## Cu2AlBSe4 (I-4, No. 82), (100) slab, 10.8 Å film
hybrid DFT (HSE06) results
ionisation energy: 6.17 eV

## LiO2 (Pbca), (001) surface, 3.7 Å film
vdW-DF3-opt1 results
ionisation energy: 6.30 eV

## LaBrI2 (P21/m, No. 11), (001) slab, 15.0 Å film
HSEsol+SOC results
ionisation energy: 6.94 eV

## HgP2 (Pna21, No. 33), (100) slab, 4.9 Å film
DFT (LDA) results
ionisation energy: 4.71 eV

## InAl2As2Sb (I-4m2), (100) surface, 10.6 Å film
HSE03 results
ionisation energy: 5.19 eV

## ordered InP0.75As0.25, thin film exposing the (11-20) face, about 10 Å thick ({110} on the underlying cubic axes)
DFT (PBEsol) results
ionisation energy: 5.10 eV

## Y4CSn2 (I4/mmm), (100) surface, 4.7 Å film
DFT (PBEsol) results
ionisation energy: 3.04 eV

## Mg3SnSe4 (I-42m), (100) surface, 12.3 Å film
MS0 results
ionisation energy: 5.64 eV